DFT results

Q: What does GGA-PBEsol give for arsenic incorporated on the carbon sublattice in Si5C (P2/m, No. 10) (site fraction 1/4)?
A: The average DOS within approximately ±0.4 eV of the Fermi level is 0.103 states/eV per atom.

Q: What does BLYP give for a neutral vacancy on the bismuth sublattice in NaLi2LaBi2 (C2/m, No. 12) (cell size N_atoms = 24) (remark: doubtful: the moment doesn't fit the electron count, so bands are partly filled on this k-mesh)?
A: The cell spin magnetic moment is 0.668 μ_B and the maximum atom-resolved spin moment is 0.068 μ_B.